Computed values

Task: estimate the transition-state theory on r2SCAN+rVV10 result for the reaction RuCp2 → C10H9Ru* + H* (by C-H scission; RuCp2 = bis(cyclopentadienyl)ruthenium) at a full inhibitor layer of aniline (bound by aniline → C6H6N* + ½ H2; 5.4 per nm²) on bare Cu(111) surface (A = 1.48 nm², P = 10 Pa) (remark: not checked against measurements; a surface atom is drawn up, over an unknown barrier; from a constrained structure, not a true saddle; the final products' energy is unknown; with estimated vibrations).
Answer: log10 of the site-normalised net rate (s⁻¹) at 150 °C, parallel reactions not considered -35.0, log10 of the site-normalised net rate (s⁻¹) at 250 °C, parallel reactions not considered -28.2 and log10 of the site-normalised net rate (s⁻¹) at 350 °C, parallel reactions not considered -23.6

Task: estimate the transition-state theory on optB88-vdW//r2SCAN+rVV10 result for the reaction O-H* + HfCl4 → O-HfCl3* + HCl at a full inhibitor layer of (dimethylamino)trimethylsilane (bound by SiMe3(NMe2) + H* → SiC3H9* + C2H7N; 3.4 per nm²), less one molecule per cell, on amorphous InGaZnO4 with 6.9 OH per nm² (1.16 nm² cell, gas at 10 Pa) (remark: not checked against measurements; from a constrained structure, not a true saddle; one patch of a glass that a learned potential made; the rate leaves out the wait in a deeper state, so may be far too fast; the slab has a lower form; the top may be a constrained point on the way into the layer; with estimated vibrations).
Answer: log10 of the site-normalised net rate (s⁻¹) at 150 °C, parallel reactions not considered 1.8, log10 of the site-normalised net rate (s⁻¹) at 250 °C, parallel reactions not considered 1.3 and log10 of the site-normalised net rate (s⁻¹) at 350 °C, parallel reactions not considered 1.0

Task: estimate the transition-state theory on ωB97M-V//r2SCAN+rVV10 result for the reaction C4H10O3P* + H2 → BuPO3H2 + H* at a full inhibitor layer of butylphosphonic acid (bound by BuPO3H2 + OH* → PC4H10O3* + H2O; 3.4 per nm²) on non-crystalline TiO2 with 4.1 surface OH groups per square nanometer (A = 1.46 nm², P = 10 Pa) (remark: r2SCAN+rVV10 missed its lab check on layers' densities and losses; a lower path may exist; no saddle was found; one patch of a glass that a learned potential made; the loss may only thin the layer).
Answer: log10 of the site-normalised net rate (s⁻¹) at 150 °C, parallel reactions not considered -28.8, log10 of the site-normalised net rate (s⁻¹) at 250 °C, parallel reactions not considered -21.3, log10 of the site-normalised net rate (s⁻¹) at 350 °C, parallel reactions not considered -16.2 and log10 of the site-normalised net rate (s⁻¹) at 450 °C, parallel reactions not considered -12.6

Task: estimate the transition-state theory on HSE06-D3(BJ)//r2SCAN+rVV10 result for the reaction [CH3O3S]* + HfCp(NMe2)3 → NMe2* + [CH3O3S]Hf(C5H5)(NMe2)2* (HfCp(NMe2)3 = (cyclopentadienyl)tris(dimethylamido)hafnium) at a full inhibitor layer of methanesulfonic acid (bound by MeSO3H + OH* → CH3SO3* + H2O; 4.2 per nm²), less one molecule per cell, on non-crystalline HfO2 with 6.7 surface OH groups per square nanometer (A = 1.19 nm², P = 10 Pa) (remark: not checked against measurements; from a constrained structure, not a true saddle; one patch of a glass that a learned potential made; the product can fall back, so it assumes a further step that takes 1 s; the reference layer relaxed to a lower form; with estimated vibrations).
Answer: log10 of the site-normalised net rate (s⁻¹) at 150 °C, parallel reactions not considered -17.1, log10 of the site-normalised net rate (s⁻¹) at 250 °C, parallel reactions not considered -15.4 and log10 of the site-normalised net rate (s⁻¹) at 350 °C, parallel reactions not considered -15.9

Task: estimate the transition-state theory on r2SCAN+rVV10 result for the reaction MoCl5 → MoCl4* + Cl* at a full inhibitor layer of 1,2,4-triazole (bound by triazole → C2H3N3*; 2.7 per nm²), less one molecule per cell, on bare W(110) surface (A = 1.48 nm², P = 10 Pa) (remark: not checked against measurements; the product can fall back, so it assumes a further step that takes 1 s; with estimated vibrations).
Answer: log10 of the site-normalised net rate (s⁻¹) at 250 °C, parallel reactions not considered -1.1, log10 of the site-normalised net rate (s⁻¹) at 400 °C, parallel reactions not considered -0.7 and log10 of the site-normalised net rate (s⁻¹) at 550 °C, parallel reactions not considered -0.4

Q: What does transition-state theory on r2SCAN+rVV10 give for the reaction Ru(chd)(CO)3 → C9H7O3Ru* + H* (by C-H scission; Ru(chd)(CO)3 = tricarbonyl(1,3-cyclohexadiene)ruthenium) at a full inhibitor layer of trimethoxy(propyl)silane (bound by Si(nPr)(OMe)3 → SiC6H15O3* + ½ H2; 1.9 per nm²) on bare Ru(0001) surface (A = 1.57 nm², P = 10 Pa) (remark: not checked against measurements; an unconfirmed saddle; no path to this product was searched; the inhibitors move aside, over an unknown barrier; with estimated vibrations)?
A: The log10 of the site-normalised net rate (s⁻¹) at 150 °C, parallel reactions not considered is -12.7, the log10 of the site-normalised net rate (s⁻¹) at 250 °C, parallel reactions not considered is -11.1 and the log10 of the site-normalised net rate (s⁻¹) at 350 °C, parallel reactions not considered is -9.9.

Q: What does transition-state theory on optB88-vdW//r2SCAN+rVV10 give for the reaction InMe3 → C3H8In* + H* (by C-H scission, on the surface's metal atoms; InMe3 = trimethylindium) on bare TiN(100) surface (A = 1.16 nm², P = 10 Pa) (remark: r2SCAN+rVV10 missed its lab check on sticking probabilities; assumes that the H is carried off; with estimated vibrations)?
A: The log10 of the site-normalised net rate (s⁻¹) at 150 °C, parallel reactions not considered is -7.6, the log10 of the site-normalised net rate (s⁻¹) at 250 °C, parallel reactions not considered is -6.2, the log10 of the site-normalised net rate (s⁻¹) at 350 °C, parallel reactions not considered is -5.4 and the log10 of the site-normalised net rate (s⁻¹) at 450 °C, parallel reactions not considered is -4.9.

Task: estimate the transition-state theory on rev-vdW-DF2//r2SCAN+rVV10 result for the reaction Hf(NMe2)4 → C8H23HfN4* + H* (by C-H scission; Hf(NMe2)4 = tetrakis(dimethylamido)hafnium) at a full inhibitor layer of (dimethylamino)trimethylsilane (bound by SiMe3(NMe2) → SiC5H14N* + ½ H2; 1.8 per nm²) on bare Pt(111) surface (A = 1.67 nm², P = 10 Pa) (remark: not checked against measurements; assumes that the H is carried off; from a constrained structure, not a true saddle; with estimated vibrations).
Answer: log10 of the site-normalised net rate (s⁻¹) at 150 °C, parallel reactions not considered -7.8, log10 of the site-normalised net rate (s⁻¹) at 250 °C, parallel reactions not considered -7.5 and log10 of the site-normalised net rate (s⁻¹) at 350 °C, parallel reactions not considered -7.2

Q: What does transition-state theory on r2SCAN+rVV10 give for the reaction Mo(CO)6 → Mo(CO)5* + CO on Si(100)-(2×1), with one H on each dimer atom (1.18 nm² cell, gas at 10 Pa) (remark: this method missed its lab check on sticking probabilities)?
A: The log10 of the site-normalised net rate (s⁻¹) at 150 °C, parallel reactions not considered is -12.2, the log10 of the site-normalised net rate (s⁻¹) at 250 °C, parallel reactions not considered is -9.7, the log10 of the site-normalised net rate (s⁻¹) at 350 °C, parallel reactions not considered is -8.0 and the log10 of the site-normalised net rate (s⁻¹) at 450 °C, parallel reactions not considered is -6.7.

Task: estimate the transition-state theory on r2SCAN+rVV10 result for the reaction [C4H12NSi]* + Mo(CO)6 → [C4H12NSi]Mo(CO)5* + CO at a full inhibitor layer of bis(dimethylamino)dimethylsilane (bound by SiMe2(NMe2)2 + H* → SiC4H12N* + C2H7N; 2.1 per nm²), less one molecule per cell, on non-crystalline SiO2 with 4.1 surface OH groups per square nanometer (A = 1.45 nm², P = 10 Pa) (remark: not checked against measurements; an unconfirmed saddle; one patch of a glass that a learned potential made; the reference layer relaxed to a lower form; the slab has a lower form; with estimated vibrations).
Answer: log10 of the site-normalised net rate (s⁻¹) at 150 °C, parallel reactions not considered -14.2, log10 of the site-normalised net rate (s⁻¹) at 250 °C, parallel reactions not considered -11.4 and log10 of the site-normalised net rate (s⁻¹) at 350 °C, parallel reactions not considered -9.5

Task: estimate the transition-state theory on optB88-vdW//r2SCAN+rVV10 result for the reaction Mo(NtBu)2(NMe2)2 → Mo(NtBu)(NMe2)2* + NtBu* (Mo(NtBu)2(NMe2)2 = bis(tert-butylimido)bis(dimethylamido)molybdenum) at a full inhibitor layer of butanal (bound by butanal → C4H7O* + ½ H2; 5.9 per nm²) on bare Mo(110) surface (A = 1.54 nm², P = 10 Pa) (remark: not checked against measurements; a structure isn't fully relaxed; a surface atom is drawn up, over an unknown barrier; from a constrained structure, not a true saddle; its electronic state is in doubt; the final products' energy is unknown; the inhibitors move aside, over an unknown barrier; with estimated vibrations).
Answer: log10 of the site-normalised net rate (s⁻¹) at 150 °C, parallel reactions not considered -65.6, log10 of the site-normalised net rate (s⁻¹) at 250 °C, parallel reactions not considered -54.3 and log10 of the site-normalised net rate (s⁻¹) at 350 °C, parallel reactions not considered -46.6

Task: estimate the transition-state theory on r2SCAN+rVV10 result for the reaction NH2* + pyrrole → NC4H4* + NH3 on amorphous Si3N4, surface groups: 4.3 NH2/nm² + 4.3 NH/nm² (A = 1.16 nm², P = 10 Pa) (remark: this method missed its lab check on sticking probabilities; its edge-sharing tetrahedra may be unusually reactive; one patch of a glass that a learned potential made; the slab has a lower form; with estimated vibrations).
Answer: log10 of the site-normalised net rate (s⁻¹) at 150 °C, parallel reactions not considered -11.5, log10 of the site-normalised net rate (s⁻¹) at 250 °C, parallel reactions not considered -9.4, log10 of the site-normalised net rate (s⁻¹) at 350 °C, parallel reactions not considered -7.9 and log10 of the site-normalised net rate (s⁻¹) at 450 °C, parallel reactions not considered -6.9

Task: estimate the transition-state theory on HSE06-D3(BJ)//r2SCAN+rVV10 result for the reaction O-H* + HfCl4 → O-HfCl3* + HCl at a full inhibitor layer of bis(dimethylamino)dimethylsilane (bound by SiMe2(NMe2)2 + H* → SiC4H12N* + C2H7N; 1.8 per nm²) on non-crystalline Al2O3 with 7.2 surface OH groups per square nanometer (A = 1.11 nm², P = 10 Pa) (remark: not checked against measurements; a lower path may exist; from a constrained structure, not a true saddle; one patch of a glass that a learned potential made; the separated products may be too high; the slab has a lower form; the top may be a constrained point on the way into the layer; with estimated vibrations).
Answer: log10 of the site-normalised net rate (s⁻¹) at 150 °C, parallel reactions not considered 0.1, log10 of the site-normalised net rate (s⁻¹) at 250 °C, parallel reactions not considered 2.5 and log10 of the site-normalised net rate (s⁻¹) at 350 °C, parallel reactions not considered 2.3

Task: estimate the transition-state theory on optB88-vdW//r2SCAN+rVV10 result for the reaction O-H* + HfCp(OMe)3 → O-Hf(OMe)3* + CpH (HfCp(OMe)3 = (cyclopentadienyl)trimethoxohafnium) on Mo native oxide, modeled as a-MoO3 with 4.1 OH/nm² (A = 1.46 nm², P = 10 Pa) (remark: r2SCAN+rVV10 missed its lab check on sticking probabilities; includes a rearrangement of the surface; one patch of a glass that a learned potential made; with estimated vibrations).
Answer: log10 of the site-normalised net rate (s⁻¹) at 150 °C, parallel reactions not considered 3.7, log10 of the site-normalised net rate (s⁻¹) at 250 °C, parallel reactions not considered 4.1, log10 of the site-normalised net rate (s⁻¹) at 350 °C, parallel reactions not considered 4.0 and log10 of the site-normalised net rate (s⁻¹) at 450 °C, parallel reactions not considered 3.3

Task: estimate the transition-state theory on r2SCAN+rVV10 result for the reaction SiMe2(NMe2)2 → SiMe2(NMe2)* + NMe2* (with further changes of bonds; SiMe2(NMe2)2 = bis(dimethylamino)dimethylsilane) on Cu2O(100) with 5.6 bridging OH per nm² (a model of copper's native oxide) (1.43 nm² cell, gas at 10 Pa) (remark: this method missed its lab check on sticking probabilities; other bonds change too; the saddle covers only part of the step; with estimated vibrations).
Answer: log10 of the site-normalised net rate (s⁻¹) at 150 °C, parallel reactions not considered -9.2, log10 of the site-normalised net rate (s⁻¹) at 250 °C, parallel reactions not considered -8.0, log10 of the site-normalised net rate (s⁻¹) at 350 °C, parallel reactions not considered -7.2 and log10 of the site-normalised net rate (s⁻¹) at 450 °C, parallel reactions not considered -6.6

Q: What does transition-state theory on optB88-vdW//r2SCAN+rVV10 give for the reaction MoO2Cl* + H2 → MoHOCl(OH)* on hydroxylated monoclinic ZrO2(-111), with 4.5 bridging OH per nm², carrying the product of O-H* + MoO2Cl2 → O-MoO2Cl* + HCl (A = 1.33 nm², P = 10 Pa) (remark: not checked against measurements; the precursor's own reaction is doubtful; the product can fall back, so it assumes a further step that takes 1 s; with estimated vibrations)?
A: The log10 of the site-normalised net rate (s⁻¹) at 150 °C, parallel reactions not considered is -18.8, the log10 of the site-normalised net rate (s⁻¹) at 250 °C, parallel reactions not considered is -17.4, the log10 of the site-normalised net rate (s⁻¹) at 350 °C, parallel reactions not considered is -16.5 and the log10 of the site-normalised net rate (s⁻¹) at 450 °C, parallel reactions not considered is -15.8.